First-principles data

Within r2SCAN meta-GGA, orthorhombic Ba3Pt2Zn2 [Immm, orthorhombic] is found to have a Vzz at the Zn nucleus of 7.16 ×10²¹ V/m², an EFG asymmetry parameter η at the Zn site of 0.15, a Zn quadrupolar coupling magnitude of 21.1 MHz and a highest Zn NQR frequency of 6.31 MHz.
Within r2SCAN meta-GGA, rhombohedral ScRhF6 [R-3, rhombohedral] is found to have a Vzz at the Sc nucleus of -0.64 ×10²¹ V/m², an EFG asymmetry parameter η at the Sc site of 0.00, a Sc quadrupolar coupling magnitude of 3.38 MHz, a highest Sc NQR frequency of 0.724 MHz, a Vzz at the Rh nucleus of 0.45 ×10²¹ V/m² and an EFG asymmetry parameter η at the Rh site of 0.00.
tetragonal V2Ru5SiB2 [P4/mbm, tetragonal] was studied in r2SCAN meta-GGA, where its Vzz at the B nucleus equals -0.14 ×10²¹ V/m², its EFG asymmetry parameter η at the B site equals 0.95, its B quadrupolar coupling magnitude equals 0.142 MHz and its highest B NQR frequency equals 0.081 MHz.
tetragonal Am2GeMoO8 [I-4, tetragonal] was studied in r2SCAN meta-GGA, where its Vzz at the Ge nucleus equals 2.32 ×10²¹ V/m², its EFG asymmetry parameter η at the Ge site equals 0.00, its Ge quadrupolar coupling magnitude equals 11.0 MHz, its highest Ge NQR frequency equals 1.83 MHz, its Vzz at the Mo nucleus equals 9.86 ×10²¹ V/m² and its EFG asymmetry parameter η at the Mo site equals 0.00.